Computed values

At the r2SCAN level, an In atom (neighbours O at 2.09, 2.09, 2.15, 2.17 and 2.23 Å; nearest metal Ga at 3.20 Å; 2.42 Å from the defect) at interstitial H (charge +1; as a hydroxyl; nearest metals In at 2.4 Å, In at 2.6 Å, Ga at 2.9 Å, In at 3.0 Å and Ga at 3.1 Å) in non-crystalline InGaZnO₄ (remark: such values missed their lab check, which had only other elements; a learned potential made the glass; the sign means little, as η is near 1) shows a ¹¹⁵In C_Q of -232 MHz and an electric field gradient asymmetry parameter of 0.92.